Relaxed structures from a DFT study of the reaction (O)2SiH(NMe2)* + H2O → (O)2SiH(OH)* + HNMe2 (co-reactant's ligand exchange; following O-H* + SiH(NMe2)3 → O-SiH(NMe2)2* + HNMe2 and then O-H* + O-SiH(NMe2)2* → (O)2SiH(NMe2)* + HNMe2; the grafted Si is bonded to two O of the surface) on amorphous SiO2 with 4.1 OH per nm²

They can include metastable forms, forms that only their symmetry keeps from distorting, and reference structures, such as a clean host or a free molecule. Many lattices were held, and may come from another functional. Learned potentials proposed many of the starting structures, and made any amorphous part.

A slab (12 H, 61 O and 30 Si atoms), relaxed in r2SCAN+rVV10 with the first 34 atoms held:
103
Lattice="12.0481 0 0 -0.1842 12.0409 0 0 0 27.5" pbc="T T F"
H 6.495 8.504 6
H 1.397 2.37 6.221
H 5.891 4.253 6.189
H 11.44 11.547 6.236
O 0.269 11.59 6.618
O 0.771 2.226 6.933
O 8.161 3.645 7.092
H 10.634 4.226 7.212
Si 6.606 3.958 7.436
Si 6.571 8.685 7.449
Si 0.771 0.764 7.654
O 7.192 10.182 7.744
H 2.94 4.14 7.884
Si 9.444 3.98 8.027
O 5.941 2.668 8.148
O 7.549 7.546 8.092
O 5.076 8.57 8.086
O 2.237 0.405 8.21
O 6.488 5.182 8.481
O 9.145 0.083 8.704
O 11.695 0.874 8.784
O 9.067 5.368 8.81
O 3.884 10.753 8.875
O 9.703 2.679 8.951
Si 7.654 6.183 8.968
Si 7.948 10.878 9
Si 3.326 0.06 9.346
Si 10.2 1.178 9.301
Si 4.285 9.267 9.312
O 8.806 9.659 9.647
O 2.968 8.441 9.835
O 6.863 11.426 10.101
O 5.329 9.28 10.562
O 2.308 11.819 10.685
Si 3.01 4.297 9.333
O 3.005 5.893 9.463
O 4.474 1.164 9.662
Si 5.363 2.518 9.668
O 4.382 3.748 9.991
O 1.805 3.599 10.166
O 7.325 6.408 10.542
Si 2.851 7.022 10.579
O 6.537 2.632 10.8
O 10.335 1.07 10.897
Si 9.204 9.476 11.215
O 1.413 6.795 11.295
O 10.688 9.995 11.512
O 11.725 3.254 11.552
O 4.14 7.028 11.578
Si 1.292 3.312 11.68
O 9.004 7.96 11.703
Si 7.106 11.485 11.703
O 9.057 3.163 11.792
Si 10.46 2.326 11.918
Si 4.961 8.403 11.912
Si 7.612 2.438 12
Si 7.658 7.088 11.966
Si 2.016 0.283 12.145
O 7.944 0.862 12.055
O 8.188 10.367 12.107
O 1.955 1.918 12.223
O 0.342 11.779 12.378
O 6.411 8.006 12.487
O 1.659 4.577 12.661
O 5.862 11.305 12.721
Si 1.168 6.134 12.764
Si 11.446 10.562 12.823
O 3.968 9.258 12.852
O 7.943 6.08 13.197
O 11.697 6.207 13.347
O 0.27 9.305 13.342
O 2.78 11.63 13.268
O 10.756 1.737 13.377
O 7.124 2.785 13.511
O 1.976 7.166 13.742
O 10.4 11.185 13.922
Si 3.379 10.283 13.96
Si 1.196 8.461 14.381
Si 5.96 11.274 14.371
Si 10.326 0.66 14.5
H 8.027 10.398 14.468
H 9.925 3.527 14.612
Si 8.253 6.563 14.736
O 9.694 7.338 14.684
O 8.762 0.961 14.814
Si 7.396 1.846 14.829
Si 11.173 6.7 14.83
O 6.233 0.738 14.924
O 2.301 9.508 14.895
O 7.153 10.278 14.862
O 4.587 10.678 14.942
H 7.03 8.409 15.197
O 7.104 7.458 15.391
O 0.154 7.804 15.44
O 8.447 5.234 15.664
O 11.211 0.806 15.837
Si 9.838 4.362 15.808
O 11.083 5.41 15.809
H 7.208 3.726 16.013
O 7.362 2.779 16.15
H 11.035 1.558 16.417
O 9.924 3.471 17.162
H 9.101 2.997 17.348

A slab (12 H, 61 O and 30 Si atoms), relaxed in r2SCAN+rVV10 with the first 34 atoms held:
103
Lattice="12.0481 0 0 -0.1842 12.0409 0 0 0 27.5" pbc="T T F"
H 6.495 8.504 6
H 1.397 2.37 6.221
H 5.891 4.253 6.189
H 11.44 11.547 6.236
O 0.269 11.59 6.618
O 0.771 2.226 6.933
O 8.161 3.645 7.092
H 10.634 4.226 7.212
Si 6.606 3.958 7.436
Si 6.571 8.685 7.449
Si 0.771 0.764 7.654
O 7.192 10.182 7.744
H 2.94 4.14 7.884
Si 9.444 3.98 8.027
O 5.941 2.668 8.148
O 7.549 7.546 8.092
O 5.076 8.57 8.086
O 2.237 0.405 8.21
O 6.488 5.182 8.481
O 9.145 0.083 8.704
O 11.695 0.874 8.784
O 9.067 5.368 8.81
O 3.884 10.753 8.875
O 9.703 2.679 8.951
Si 7.654 6.183 8.968
Si 7.948 10.878 9
Si 3.326 0.06 9.346
Si 10.2 1.178 9.301
Si 4.285 9.267 9.312
O 8.806 9.659 9.647
O 2.968 8.441 9.835
O 6.863 11.426 10.101
O 5.329 9.28 10.562
O 2.308 11.819 10.685
Si 3.012 4.297 9.334
O 2.998 5.893 9.473
O 4.474 1.165 9.663
Si 5.367 2.518 9.673
O 4.386 3.751 9.99
O 1.808 3.594 10.165
O 7.315 6.415 10.535
Si 2.847 7.024 10.586
O 6.531 2.627 10.82
O 10.347 1.08 10.899
Si 9.208 9.47 11.209
O 1.414 6.798 11.314
O 10.701 9.981 11.477
O 11.731 3.266 11.561
O 4.139 7.031 11.583
Si 1.3 3.314 11.682
O 9.006 7.955 11.697
Si 7.115 11.485 11.703
O 9.058 3.17 11.79
Si 10.463 2.339 11.92
Si 4.964 8.404 11.914
O 7.967 0.858 12.043
Si 7.62 2.432 12.012
Si 7.657 7.087 11.957
Si 2.018 0.287 12.143
O 8.195 10.362 12.104
O 1.958 1.919 12.224
O 0.341 11.783 12.371
O 6.415 8.007 12.488
O 1.68 4.575 12.662
O 5.876 11.315 12.729
Si 1.179 6.127 12.782
Si 11.457 10.548 12.787
O 3.974 9.263 12.854
O 7.945 6.059 13.165
O 0.293 9.3 13.304
O 2.781 11.636 13.267
O 10.748 1.761 13.39
O 11.715 6.177 13.387
O 7.164 2.752 13.539
O 1.985 7.164 13.757
O 10.386 11.155 13.873
Si 3.384 10.291 13.959
Si 1.2 8.467 14.369
H 8.009 10.335 14.412
Si 5.973 11.266 14.38
Si 10.346 0.635 14.466
Si 8.269 6.517 14.706
O 9.692 7.326 14.664
O 8.789 0.894 14.825
Si 7.443 1.817 14.863
Si 11.173 6.704 14.853
O 2.296 9.522 14.891
O 7.152 10.243 14.85
O 4.588 10.686 14.944
O 6.268 0.717 14.96
H 10.084 3.272 15.22
H 7.025 8.341 15.189
O 7.112 7.393 15.381
O 0.141 7.843 15.429
O 8.485 5.173 15.591
O 11.312 0.856 15.743
O 11.088 5.472 15.893
H 7.312 3.702 16.01
Si 9.863 4.414 16.098
O 7.421 2.754 16.178
H 11.367 0.178 16.419
O 9.788 4.032 17.664
H 9.134 3.364 17.893

A slab (12 H, 61 O and 30 Si atoms), relaxed in r2SCAN+rVV10 with the first 34 atoms held:
103
Lattice="12.0481 0 0 -0.1842 12.0409 0 0 0 27.5" pbc="T T F"
H 6.495 8.504 6
H 1.397 2.37 6.221
H 5.891 4.253 6.189
H 11.44 11.547 6.236
O 0.269 11.59 6.618
O 0.771 2.226 6.933
O 8.161 3.645 7.092
H 10.634 4.226 7.212
Si 6.606 3.958 7.436
Si 6.571 8.685 7.449
Si 0.771 0.764 7.654
O 7.192 10.182 7.744
H 2.94 4.14 7.884
Si 9.444 3.98 8.027
O 5.941 2.668 8.148
O 7.549 7.546 8.092
O 5.076 8.57 8.086
O 2.237 0.405 8.21
O 6.488 5.182 8.481
O 9.145 0.083 8.704
O 11.695 0.874 8.784
O 9.067 5.368 8.81
O 3.884 10.753 8.875
O 9.703 2.679 8.951
Si 7.654 6.183 8.968
Si 7.948 10.878 9
Si 3.326 0.06 9.346
Si 10.2 1.178 9.301
Si 4.285 9.267 9.312
O 8.806 9.659 9.647
O 2.968 8.441 9.835
O 6.863 11.426 10.101
O 5.329 9.28 10.562
O 2.308 11.819 10.685
Si 2.999 4.301 9.338
O 2.995 5.896 9.488
O 4.474 1.163 9.66
Si 5.36 2.519 9.668
O 4.37 3.745 9.99
O 1.786 3.617 10.175
O 7.295 6.469 10.51
Si 2.851 7.032 10.597
O 6.524 2.635 10.81
O 10.349 1.077 10.896
Si 9.198 9.477 11.213
O 1.422 6.823 11.337
O 10.693 9.991 11.454
O 11.724 3.261 11.605
O 4.138 7.045 11.599
Si 1.293 3.329 11.696
O 9.007 7.965 11.735
Si 7.104 11.497 11.708
O 9.054 3.169 11.754
Si 10.448 2.328 11.928
Si 7.668 7.076 11.949
Si 4.98 8.409 11.929
O 7.963 0.869 12.041
Si 7.617 2.443 11.997
Si 2.01 0.304 12.134
O 8.175 10.361 12.104
O 1.973 1.938 12.224
O 0.32 11.831 12.339
O 6.415 7.95 12.531
O 1.674 4.595 12.677
O 5.866 11.351 12.736
Si 1.18 6.15 12.8
Si 11.459 10.575 12.75
O 4.011 9.274 12.887
O 7.984 5.892 12.992
O 0.349 9.347 13.227
O 2.761 11.64 13.254
O 10.69 1.728 13.394
O 11.712 6.209 13.395
O 7.158 2.794 13.516
O 1.958 7.183 13.805
O 10.38 11.138 13.841
Si 3.389 10.319 13.966
Si 8.645 5.707 14.448
Si 1.182 8.527 14.351
H 7.959 10.305 14.412
Si 5.963 11.335 14.397
Si 10.312 0.586 14.479
O 9.543 4.357 14.557
O 8.767 0.923 14.834
O 9.624 6.982 14.763
O 6.236 0.808 14.947
Si 7.445 1.871 14.851
H 11.902 3.305 14.871
Si 11.221 6.703 14.899
O 2.299 9.544 14.894
O 7.128 10.339 14.898
O 4.565 10.77 14.955
O 0.045 7.981 15.382
Si 10.826 4.023 15.543
O 7.483 5.542 15.584
H 6.825 6.236 15.685
O 11.241 0.639 15.79
H 7.283 3.764 16.039
O 11.421 5.491 15.961
O 7.524 2.828 16.156
H 11.058 1.364 16.408
H 9.328 3.015 16.845
O 10.296 3.135 16.796

A slab (12 H, 61 O and 30 Si atoms), relaxed in r2SCAN+rVV10 with the first 34 atoms held:
103
Lattice="12.0481 0 0 -0.1842 12.0409 0 0 0 27.5" pbc="T T F"
H 6.495 8.504 6
H 1.397 2.37 6.221
H 5.891 4.253 6.189
H 11.44 11.547 6.236
O 0.269 11.59 6.618
O 0.771 2.226 6.933
O 8.161 3.645 7.092
H 10.634 4.226 7.212
Si 6.606 3.958 7.436
Si 6.571 8.685 7.449
Si 0.771 0.764 7.654
O 7.192 10.182 7.744
H 2.94 4.14 7.884
Si 9.444 3.98 8.027
O 5.941 2.668 8.148
O 7.549 7.546 8.092
O 5.076 8.57 8.086
O 2.237 0.405 8.21
O 6.488 5.182 8.481
O 9.145 0.083 8.704
O 11.695 0.874 8.784
O 9.067 5.368 8.81
O 3.884 10.753 8.875
O 9.703 2.679 8.951
Si 7.654 6.183 8.968
Si 7.948 10.878 9
Si 3.326 0.06 9.346
Si 10.2 1.178 9.301
Si 4.285 9.267 9.312
O 8.806 9.659 9.647
O 2.968 8.441 9.835
O 6.863 11.426 10.101
O 5.329 9.28 10.562
O 2.308 11.819 10.685
Si 3.01 4.297 9.333
O 3.005 5.893 9.466
O 4.475 1.163 9.663
Si 5.364 2.518 9.668
O 4.382 3.749 9.991
O 1.804 3.598 10.166
O 7.325 6.41 10.542
Si 2.851 7.022 10.58
O 6.536 2.632 10.803
O 10.335 1.07 10.897
Si 9.205 9.475 11.214
O 1.414 6.797 11.299
O 10.69 9.994 11.505
O 11.725 3.254 11.555
O 4.14 7.028 11.579
Si 1.293 3.312 11.681
O 9.004 7.96 11.703
Si 7.108 11.484 11.703
O 9.057 3.163 11.794
Si 10.461 2.325 11.919
Si 4.961 8.403 11.912
Si 7.612 2.437 12.002
Si 7.658 7.088 11.965
Si 2.017 0.284 12.145
O 7.947 0.861 12.054
O 8.19 10.367 12.107
O 1.956 1.918 12.223
O 0.343 11.779 12.378
O 6.412 8.007 12.488
O 1.659 4.577 12.661
O 5.866 11.306 12.724
Si 1.168 6.134 12.767
Si 11.449 10.558 12.817
O 3.969 9.258 12.852
O 7.939 6.077 13.194
O 11.696 6.206 13.35
O 0.276 9.302 13.331
O 2.782 11.632 13.268
O 10.754 1.733 13.378
O 7.128 2.779 13.515
O 1.976 7.163 13.747
O 10.4 11.177 13.915
Si 3.379 10.284 13.96
Si 1.195 8.462 14.378
Si 5.961 11.271 14.374
Si 10.329 0.65 14.496
H 8.027 10.39 14.476
H 9.948 3.503 14.653
Si 8.251 6.558 14.733
O 9.689 7.338 14.683
O 8.766 0.948 14.817
Si 7.402 1.839 14.833
Si 11.17 6.704 14.831
O 6.239 0.733 14.933
O 2.298 9.511 14.894
O 7.15 10.27 14.863
O 4.586 10.678 14.942
H 7.021 8.397 15.195
O 7.1 7.448 15.393
O 0.149 7.812 15.437
O 8.449 5.227 15.657
O 11.224 0.784 15.828
Si 9.842 4.363 15.83
O 11.08 5.421 15.818
H 7.22 3.72 16.008
O 7.374 2.775 16.152
H 11.066 1.537 16.41
O 9.92 3.503 17.202
H 9.107 3.014 17.391
